Task: estimate the r2SCAN meta-GGA result for PdSc₂Si₃ (Fmmm, orthorhombic).
Answer: absorption of a small sphere in water (400 to 700 nm) 13 μm²/μm³ and absorption of a small sphere in water (700 to 1350 nm) 5.7 μm²/μm³

Q: What does r2SCAN meta-GGA give for GaCuAu₂ (Amm2, orthorhombic)?
A: The mean Bader charge (Au) is -0.51 e, the mean Bader charge (Cu) is 0.33 e and the mean Bader charge (Ga) is 0.68 e.

Task: estimate the r2SCAN meta-GGA result for Na₂Si₃O₇·H₂O (P2₁/c, monoclinic).
Answer: nearest neighbours (H–O) 0.96 Å, nearest neighbours (Si–O) 1.57 Å and nearest neighbours (Na–O) 2.31 Å

Task: estimate the r2SCAN meta-GGA result for Ba₃Te₂O₉ (R3̄c, rhombohedral).
Answer: electron density of states mass 0.47 m_e, effective density of conduction states at 300 K 8e+18 per cm³, distance to the next conduction band 0.80 eV, hole mass 2.8 m_e, hole density of states mass 2.5 m_e and effective density of valence states at 300 K 9.8e+19 per cm³

Task: estimate the r2SCAN meta-GGA result for the 193Ir Mössbauer spectrum of Sr3IrZn (Pmmn).
Answer: isomer shift against Ir metal (Ir) 1.75 mm/s

Q: What does r2SCAN meta-GGA give for AlCu₂ (I4/mmm, tetragonal)?
A: The nearest neighbours (Cu–Cu) is 2.52 Å and the nearest neighbours (Cu–Al) is 2.53 Å.

Q: What does r2SCAN meta-GGA give for Sn₂Sc₂Eu₂O (I4/mmm, tetragonal)?
A: The states at the Fermi level per eV per atom of its element (Eu 5d) is 0.077, the states at the Fermi level per eV per atom of its element (Eu 4f) is 0.15, the states at the Fermi level per eV per atom of its element (Sc 3d) is 0.20, the states at the Fermi level per eV per atom of its element (Sn 5s) is 0.005, the states at the Fermi level per eV per atom of its element (Sn 5p) is 0.091 and the states at the Fermi level per eV per atom of its element (O 2p) is 0.015.

Task: estimate the r2SCAN meta-GGA result for Mn₂P (P4/nmm, tetragonal).
Answer: nearest neighbours (Mn–P) 2.34 Å

Q: What does r2SCAN+rVV10 give for C₈H₂₄F₆N₂Tc (R3̄, rhombohedral)?
A: The electrons per atom (filled shells, C 2p) is 3.1, the band centre from the valence band top (filled shells, C 2p) is -5.45 eV, the electrons per atom (filled shells, F 2p) is 5.6 and the band centre from the valence band top (filled shells, F 2p) is -3.93 eV.

Q: What does r2SCAN meta-GGA give for CuBiCaS₃ (P2₁/m, monoclinic)?
A: The mean Bader charge (Ca) is 1.54 e, the mean Bader charge (Bi) is 1.40 e, the mean Bader charge (Cu) is 0.40 e and the mean Bader charge (S) is -1.11 e.

Q: What does r2SCAN+rVV10 give for Am₂(C₂O₄)₃·6H₂O (P1̄, triclinic)?
A: The volume is 10.0 Å³ per atom.

Task: estimate the r2SCAN+rVV10 shifted to the HSE06 gap result for BiAlTe3 (P21/m).
Answer: calculated onset above band gap 0.65 eV, onset of direct absorption at 10 per μm 1.87 eV, direct absorption at 589 nm 21 per μm and efficiency of an ideal solar cell 0.5 μm thick by direct absorption 12.1 %

Q: What does r2SCAN meta-GGA give for Al₂NiFe (Fm3̄m, cubic)?
A: The bulk modulus is 150 GPa.

Task: estimate the r2SCAN meta-GGA result for CrPSe (P2₁3, cubic).
Answer: volume 17.9 Å³ per atom

Task: estimate the r2SCAN meta-GGA result for PdNiV (Pmmn, orthorhombic).
Answer: electrons per atom (filled shells, V 3d) 3.9, band centre from the Fermi level (filled shells, V 3d) -2.15 eV, electrons per atom (filled shells, Ni 3d) 8.8, band centre from the Fermi level (filled shells, Ni 3d) -2.21 eV, electrons per atom (filled shells, Pd 4d) 9.2 and band centre from the Fermi level (filled shells, Pd 4d) -3.63 eV

Task: estimate the r2SCAN meta-GGA result for AlPt₂Mg₃Y₃ (P6̄2m, hexagonal).
Answer: states at the Fermi level per eV per atom of its element (Y 4d) 1.06, states at the Fermi level per eV per atom of its element (Pt 5d) 0.19 and states at the Fermi level per eV per atom of its element (Al 3p) 0.79

Q: What does r2SCAN meta-GGA give for Pt₅MoV₄ (P4/mmm, tetragonal)?
A: The nearest neighbours (Mo–Mo) is 2.71 Å, the nearest neighbours (Pt–Pt) is 2.71 Å and the nearest neighbours (V–V) is 2.71 Å.

Task: estimate the r2SCAN meta-GGA result for Pb₄RaK₂ (C2/c, monoclinic).
Answer: states at the Fermi level per eV per atom of its element (Ra 6d) 0.12, states at the Fermi level per eV per atom of its element (Pb 6s) 0.022 and states at the Fermi level per eV per atom of its element (Pb 6p) 0.20

Task: estimate the r2SCAN+rVV10 result for ikunolite (Bi₄S₃).
Answer: states at the Fermi level 0.12 per eV per atom

Task: estimate the r2SCAN meta-GGA result for Pd₄MnV (Pmmm, orthorhombic).
Answer: net moment 0.00 μB per atom

Task: estimate the r2SCAN meta-GGA result for Pt₃MgCa₂Si₄ (P4̄m2, tetragonal).
Answer: nearest neighbours (Pt–Si) 2.40 Å, nearest neighbours (Mg–Si) 2.58 Å and nearest neighbours (Ca–Si) 3.15 Å

Task: estimate the r2SCAN meta-GGA result for Ho₂S₃ (Pnma, orthorhombic).
Answer: bulk over shear modulus 1.85, longitudinal sound speed 4.74 km/s, transverse sound speed 2.66 km/s, mean sound speed 2.96 km/s, Debye temperature 318 K and minimum lattice thermal conductivity 0.73 W/(m K)

Task: estimate the r2SCAN meta-GGA result for GaInV₄N₂ (P6̄m2, hexagonal).
Answer: nearest neighbours (V–N) 2.00 Å, nearest neighbours (V–Ga) 2.70 Å and nearest neighbours (V–In) 2.92 Å

Q: What does r2SCAN meta-GGA give for Sn₂P₂O₁₂S (Cc, monoclinic)?
A: The electron density of states mass is 0.55 m_e, the effective density of conduction states at 300 K is 1e+19 per cm³, the distance to the next conduction band is 0.72 eV, the hole mass is 4.3 m_e, the hole density of states mass is 4.8 m_e and the effective density of valence states at 300 K is 2.6e+20 per cm³.

Q: What does r2SCAN meta-GGA give for AlCu₃ (Pnma, orthorhombic)?
A: The mean Bader basin volume (Cu) is 13.6 Å³ and the mean Bader basin volume (Al) is 7.7 Å³.

Task: estimate the r2SCAN+rVV10 result for Cu₂K₂Br₇ (C2/m, monoclinic).
Answer: energy of formation -0.89 eV per atom

Q: What does r2SCAN meta-GGA give for AlCu₂Sr (P6₃/mmc, hexagonal)?
A: The colour CIELAB (L*) is 84, the colour CIELAB (a*) is -4, the colour CIELAB (b*) is 7 and the colour CIELAB (C*) is 8.

Q: What does r2SCAN meta-GGA give for CuPN₂ (I4̄2d, tetragonal)?
A: The bulk over shear modulus is 2.05, the longitudinal sound speed is 8.29 km/s, the transverse sound speed is 4.50 km/s, the mean sound speed is 5.03 km/s, the Debye temperature is 705 K and the minimum lattice thermal conductivity is 2.1 W/(m K).

Task: estimate the r2SCAN shifted to the HSE06 gap result for AuRbF₄ (I4/mcm, tetragonal).
Answer: onset of direct absorption at 1 per μm 5.14 eV, calculated onset above band gap 0.43 eV, onset of direct absorption at 10 per μm 6.76 eV, direct absorption at 589 nm 0.00 per μm and efficiency of an ideal solar cell 0.5 μm thick by direct absorption 0.0 %

Task: estimate the r2SCAN meta-GGA result for Ag₂ZrHfGe₄ (P4mm, tetragonal).
Answer: colour CIELAB (L*) 81, colour CIELAB (a*) 0.00, colour CIELAB (b*) 5 and colour CIELAB (C*) 5

Task: estimate the r2SCAN meta-GGA result for Pd2CuZn6 (P6/mmm).
Answer: permittivity at 633 nm (ε1) -10 and permittivity at 633 nm (ε2) 11

Q: What does r2SCAN meta-GGA give for Yb₃GeO (Pnma, orthorhombic)?
A: The mean Bader basin volume (Yb) is 17.3 Å³, the mean Bader basin volume (Ge) is 37.0 Å³ and the mean Bader basin volume (O) is 12.7 Å³.